PBE+D3(BJ) run on WSSe (space group Pm, No. 6), isolated sheet, 4-layer slab (remark: doubtful) finished: ionization potential (IP) = 4.29 eV